Computed values

ωB97M-V//ωB97X-D3(BJ) predicts that electron ionization of gaseous Hf(NH2)2 with neutral loss of Hf(NH2) to leave NH2⁺ and 2 free electrons (remark: not checked against measurements; the spin-orbit correction may lower a closed shell slightly too much) has a thermodynamic threshold (T = 0 K) of 15.53 eV.
r²SCAN predicts that the B(Si) defect in 4H-CSi (on the hexagonal site of Si, net spin 1 μB at charge 0 and 0 μB at charge -1) (remark: from an extrapolated curve; such barriers missed their lab check, and real ones can be far lower) has a Marcus activation energy for electron capture by the defect in charge state 0 of 1.15 eV, a classical hole capture barrier at charge -1 from the configuration coordinate diagram of 0.13 eV and a Marcus activation energy for hole capture by the defect in charge state -1 of 0.16 eV.
harmonic transition-state theory on rev-vdW-DF2 gives the surface reaction CH3NHCH2_ads → CH3NHCH_ads + H_ads on CoAl(110), Al/Co termination (remark: this method missed its lab check on barriers) a base-10 logarithm of the forward reaction rate constant in s⁻¹ at 200 °C of 11.7, a base-10 logarithm of the forward reaction rate constant in s⁻¹ at 300 °C of 12.0, a base-10 logarithm of the forward reaction rate constant in s⁻¹ at 400 °C of 12.2 and a log10 of the site-normalized backward rate constant in s⁻¹ at unit coverages, 300 °C of 7.7.
PBEsol gives a single Ti adatom on bare TiN(111), ending in Ti (unreacted with the surface) (remark: the same calculation in r2SCAN+rVV10 missed its lab check; the slab's magnetism may be an artefact) an adatom binding energy E_b, free-atom reference (positive = bound) of 4.95 eV.
ωB97M-V//r²SCAN+rVV10 gives the reaction O-Hf(MeCp)2(OMe)* + H2O → O-Hf(MeCp)2(OH)* + MeOH (co-reactant's ligand exchange; following O-H* + Hf(MeCp)2Me(OMe) → O-Hf(MeCp)2(OMe)* + CH4; the grafted Hf is bonded to one O of the surface) on hydroxylated m-HfO2(-111) with 2.3 terminal and 2.3 bridging OH groups per nm² (1.31 nm² cell) (remark: r2SCAN+rVV10 missed its lab check on barriers; a higher saddle may lie on the way; the barrier may be largely the molecule's release from another site) a forward reaction barrier from the adsorbed state of 1.79 eV, a saddle-point energy relative to the separated reactants of 0.52 eV and a reverse barrier from the adsorbed products of 1.05 eV.
rev-vdW-DF2 predicts that the elementary step SiCl4* + * → SiCl3* + Cl* on Co(0001) (remark: this method missed its lab check; DFT didn't follow the whole path) has a transition-state energy relative to the adsorbed reactant of 0.44 eV and a TS energy vs. gas-phase reactant of 0.01 eV.
rev-vdW-DF2 with HSE06 band edges gives B on Al's site in YAG (Y3Al5O12) (space group Ia-3d) (on the 24d site with 4 O neighbours at a mean 1.77 Å, with the pure elements as reservoirs) (remark: not checked against measurements) a formation energy ΔE_f with the Fermi level at the center of the bandgap of 2.10 eV and a preferred defect charge q with the electron chemical potential at mid-gap of 0.00 e.
HSE06 gives an O vacancy with added N near the interface of amorphous HfO2 on amorphous InGaZn4O7 (0.9 Å into the amorphous InGaZn4O7 from interface 2) (remark: one site in one model) a net spin magnetic moment in charge state +4 of 1 μ_B, a shortest bond length of the N atom, to O, charge state +4 of 1.32 Å, an IAO charge on the nitrogen atom (q = +4) of 0.08 e and a Hirshfeld spin moment of the N atom carrying the most spin, charge state +4 of 0.52 μ_B.
HSE06 predicts that interstitial Ta in 2H-MoS2 (space group P63/mmc) (remark: a lower state may be missing; spin-orbit coupling matters here, and is left out; less sure for a partly filled d or f shell; this method missed its lab check) has a (+1/+2) defect level above the top of the valence band of 1.04 eV, a (+1/+2) defect level below the bottom of the conduction band of 0.40 eV, a (−1/+1) defect level above the top of the valence band of 1.17 eV and a (−1/+1) defect level below the bottom of the conduction band of 0.28 eV.
PBEsol ΔSCF on r²SCAN+rVV10 geometries gives a Si atom (in Cl3Si; bonded to 3 Cl, and to Ir of the surface) of reacted SiCl4 (split into Cl3Si (on Ir) and Cl (on Ir)) on Ir(111) (clean surface) (coverage 0.98 per nm²) (remark: its lab check passed, but had no case like this; other products may be lower) an E_B(Si 2p3/2) (E_F = 0, calibrated to one experimental line) of 101.31 eV.
optB88-vdW on rev-vdW-DF2 geometries predicts that an ordered monolayer of the amine C4H11N (R-NH2 → RNH2*, R = butyl) on bare anatase TiO2(101) (3.45 molecules per nm², 2 per cell) (remark: this kind of calculation missed its lab check; such changes were mostly too negative) has a Φ_coated − Φ_uncoated (step in E_vac at zero band bending) of -2.18 eV.
r²SCAN+rVV10 gives the reaction Si-O + HBr → Si-Br + H-O of one molecule with one Si-O bond in porous carbon-doped oxide (SiCOH) with a methyl-to-silicon ratio of 2:3 (Si27C18O45H54 supercell) (at one 1.61 Å bond picked as typical, with the attacked Si bonded to 4 O, and the leaving O to 2 Si at an angle of 143° to the bond) (remark: the glass is a bond-switching model; the highest of 2 saddles) a zero-point vibrational energy (ZPVE) correction to the saddle-point energy relative to the free molecule and the gas-free glass of 0.12 eV.
r²SCAN+rVV10 predicts that wz-AlN:Mg,Ti with 8.33% Mg and 8.33% Ti as percentages of all cation sites ((0001) film at -3% biaxial strain, one quasi-random Al40Mg4Ti4N48 cell) has a cell volume normalised by the number of cation sites of 20.50 Å3, a lattice parameter ratio c/a of 1.665, a ū (cell-averaged internal parameter) of 0.3752 and an average in-plane stress (positive = tensile, negative = compressive) of -14.3 GPa.
DD-PBE0 on HSE06 geometries gives the Si(Hf) defect in hafnon (HfO4Si) (charge +2, spin 1, about C1 symmetry, nucleus: Hf with 8 O at 2.05 to 2.56 Å, 4.07 Å from the atom with the most spin) (remark: a lower, rearranged state exists; the isotropic part lacks core polarization) an isotropic hyperfine coupling constant of ¹⁷⁷Hf of -8.22 MHz and an axial part (A∥ − A_iso)/2 of the ¹⁷⁷Hf hyperfine tensor of 0.28 MHz.
ωB97M-V//r²SCAN+rVV10 predicts that the reaction [C6H4N3]* + HfCl4 → Cl* + [C6H4N3]HfCl3 at a full inhibitor layer of benzotriazole (bound by benzotriazole + OH* → C6H4N3* + H2O; 2.1 per nm²), less one molecule per cell, on a-SiO2 with an OH site density of 4.1 sites/nm² (1.45 nm² cell) (remark: not checked against measurements; one patch of a glass that a learned potential made; the reference layer relaxed to a lower form; the slab has a lower form) has a reaction energy from the separated reactants to the adsorbed products of -0.39 eV and a reaction energy between isolated reactants and isolated products of 0.63 eV.
r²SCAN predicts that an O atom (bonded to 1 In and 2 Ga; 2.80 Å from the defect) at an O vacancy holding two H (charge +2; as one H on metal and a hydroxyl; the missing O was bonded to 2 Ga and 1 Zn; nearest metals Ga at 1.9 Å, Ga at 1.9 Å, Zn at 2.6 Å, In at 3.6 Å and Ga at 3.8 Å) in low-density amorphous InGaZnO4 (5.24 g/cm³) (remark: such values missed their lab check; a learned potential made the glass) has a ¹⁷O quadrupolar coupling constant C_Q of 3.48 MHz and a η_Q of 0.52.
harmonic transition-state theory on RPBE//rev-vdW-DF2 gives the reaction C2H4* → CH2CH* + H* on Si-terminated C54-TiSi2(111) a base-10 logarithm of the forward reaction rate constant in s⁻¹ at 200 °C of 5.7, a base-10 logarithm of the forward reaction rate constant in s⁻¹ at 300 °C of 7.0, a base-10 logarithm of the forward reaction rate constant in s⁻¹ at 400 °C of 7.9, a log10 of the site-normalized backward rate constant in s⁻¹ at unit coverages, 300 °C of 6.9 and a base-10 logarithm of the reactive sticking coefficient at 300 °C of -9.3.
r²SCAN+rVV10//rev-vdW-DF2 gives the reaction cyclo[C(CHC)CCHCHCH]* → cyclo[CCCHCHCH]* + CHC* on Al-terminated RuAl(100) (remark: not checked against measurements) a ΔE_rxn (species adsorbed separately) of 0.14 eV.
ωB97M-V//ωB97X-D3(BJ) gives gaseous ZnMe(GeH3) (name: (germyl)(methyl)zinc) (remark: not checked against measurements) an ionisation energy (vertical) of 9.12 eV, an adiabatic IP of 8.59 eV, an adiabatic electron affinity EA_ad of 0.01 eV and a negative-ion vertical detachment energy of 0.75 eV.
scalar-relativistic MP2 gives an isolated neutral Mg–Ar atom pair (lowest electronic state found, relative to the separate atoms) (remark: not checked against measurements) an E_int at R = 0.9 Å of 94.58 eV, an E_int at R = 1 Å of 67.83 eV, an E_int at R = 1.1 Å of 48.42 eV, an E_int at R = 1.2 Å of 33.87 eV, an E_int at R = 1.3 Å of 23.34 eV and an E_int at R = 1.4 Å of 16.01 eV.
r²SCAN gives Mo self-diffusion along the coincidence interface of Mo(110) with Ti-terminated TiN(111) (matched at 14:13 surface cells, rotated by 0.8°, TiN strained by 0.2% and -2.7%) (remark: this method missed its lab check; an idealized interface) a Mo vacancy migration energy along [-111] of 0.98 eV, a Mo vacancy migration energy along [1-12] of 0.98 eV, a Mo self-interstitial E_m ∥ [-111] of 0.36 eV and a Mo self-interstitial E_m ∥ [1-12] of 0.36 eV.
r²SCAN predicts that an O atom (neighbours Ga at 1.81 Å (which has 4 O), In at 2.18 Å (6 O), In at 2.20 Å (5 O); 2.52 Å from the defect) at an O vacancy (charge +2; the missing O was bonded to 3 In and 1 Ga; nearest metals In at 2.2 Å, Ga at 2.2 Å, In at 2.4 Å, In at 2.7 Å and Zn at 3.0 Å) in amorphous phase of In-Ga-Zn-O with 4:1:1 cation stoichiometry (remark: not checked against measurements; a learned potential made the glass; includes a lasting rearrangement of the glass; without the cell's charged background, about 0.2 eV higher per unit of positive charge; with the core hole its sign may differ) has an O 1s binding energy shift in the initial-state approximation, relative to the O mean in the pristine film of 0.19 eV and an initial-state ΔBE(O 1s) vs. the same atom without the defect of 0.67 eV.
rev-vdW-DF2 on r²SCAN+rVV10 geometries predicts that one H2 molecule in F-doped silicon oxide (SiOF) with 7 at.% F (amorphous Si36F8O68 model) (at one cell's bottleneck, in a ring of 8 Si and 8 O atoms, centred 2.4 Å from the nearest atom of the undisturbed glass, closest contact H to O 2.51 Å) (remark: not checked against measurements; the glass is a bond-switching model) has an activation energy of permeability (peak of the lowest-barrier path across the glass, gas-phase reference) of 0.13 eV and a diffusion barrier (highest point on the lowest-barrier path through the glass, relative to the lowest-energy site) of 0.23 eV.
r²SCAN+rVV10 gives the reaction P-O + HF → P-F + H-O of one molecule with one P-O bond in amorphous phosphosilicate with a 1:8 phosphorus-to-silicon atom ratio (represented by Si32P4O74) (at one 1.58 Å bond picked for a low transition state, with the attacked P bonded to 4 O, and the leaving O to 1 P and 1 Si at an angle of 137° to the bond) (remark: barely checked against measurements; the glass is a bond-switching model; other bonds change too; probably about 0.2 eV too low, to judge by coupled cluster on molecules; the highest of 2 saddles; the H passes by way of another atom; a higher saddle may lie on the way) an energy of the transition state with respect to the separated reactants (free molecule and glass) of 0.56 eV and an E_act with respect to the molecule's most favorable state next to the bond of 1.36 eV.